A defect pair of a strontium substitutional on hafnium and an oxygen vacancy defect in polar orthorhombic HfO2 (Pca21) (charge +1, spin 1/2, on the O site with 3 Hf at a mean 2.10 Å, about C1 symmetry, nucleus: Hf with 8 O at 2.05 to 2.81 Å, 2.81 Å from the atom with the most spin) was studied in PBEsol on HSE06 geometries (remark: this charge is never the stable one; the electron may be partly the host's own; the isotropic part lacks core polarization), where its isotropic ¹⁷⁷Hf hyperfine coupling a equals -7.32 MHz and its axial ¹⁷⁷Hf hyperfine coupling b (A∥ = a + 2b) equals -0.26 MHz.